Compound & System & Functional & Remark & Result \\
\hline
amorphous HfO$_{2}$ carrying chemisorbed O-Ru(C$_{6}$H$_{6}$)(chd·H)* (from Ru(C$_{6}$H$_{6}$)(chd) + O-H*, H added to chd), 6.7 OH per nm² & reaction Ru(C6H6)(chd·H)* + H2 → RuH(C6H6)* + chd·H2, A = 1.19 nm², P = 10 Pa & transition-state theory on optB88-vdW//r²SCAN+rVV10 & not checked against measurements; a lower path may exist; one patch of a glass that a learned potential made; other bonds change too & base-10 logarithm of the per-site net rate in s⁻¹ at 150 °C, assuming no competing reactions -5.2; base-10 logarithm of the per-site net rate in s⁻¹ at 250 °C, assuming no competing reactions -3.6; base-10 logarithm of the per-site net rate in s⁻¹ at 350 °C, assuming no competing reactions -2.5; base-10 logarithm of the per-site net rate in s⁻¹ at 450 °C, assuming no competing reactions -1.7 \\
pristine (100) surface of TiN & inhibitor layer of iodoethane (bound by EtI → C2H5* + I*), cell footprint 1.78 nm² & RPBE//r²SCAN+rVV10 & r2SCAN+rVV10 missed its lab check on layers' densities and losses; its electronic state is in doubt & differential reaction energy per molecule between coverages of 0 and 0.6 nm⁻² -1.00 eV \\
bare W(110) & reaction Si(OH)(OtBu)3 → Si(OH)(OtBu)2* + OtBu* (Si(OH)(OtBu)3 = tris(tert-butoxy)(hydroxy)silane) at a full inhibitor layer of (dimethylamino)trimethylsilane (bound by SiMe3(NMe2) → SiC5H14N* + ½ H2; 2.0 per nm²), 1.48 nm² cell, gas at 10 Pa & transition-state theory on rev-vdW-DF2//r²SCAN+rVV10 & not checked against measurements; from a constrained structure, not a true saddle; the final products' energy is unknown; the inhibitors move aside, over an unknown barrier; with estimated vibrations & base-10 logarithm of the per-site net rate in s⁻¹ at 150 °C, assuming no competing reactions -76.3; base-10 logarithm of the per-site net rate in s⁻¹ at 250 °C, assuming no competing reactions -62.5; base-10 logarithm of the per-site net rate in s⁻¹ at 350 °C, assuming no competing reactions -53.2 \\
α-cristobalite SiO2(101) with 4.9 single silanols per nm² & reaction O-H* + Ru(tmm)(CO)3 → O-Ru(CO)3(tmm·H)* (Ru(tmm)(CO)3 = tricarbonyl(trimethylenemethane)ruthenium) at a full inhibitor layer of (dimethylamino)trimethylsilane (bound by SiMe3(NMe2) + H* → SiC3H9* + C2H7N; 2.5 per nm²), 1.63 nm² cell & rev-vdW-DF2//r²SCAN+rVV10 & not checked against measurements; from a constrained structure, not a true saddle & E$_{TS}$ − E(separated reactants) 2.02 eV; transition-state energy relative to the adsorbed state 2.42 eV; ΔE$_{TS}$ = E$_{TS}$(with inhibitor) − E$_{TS}$(without inhibitor), best site on each surface 1.42 eV \\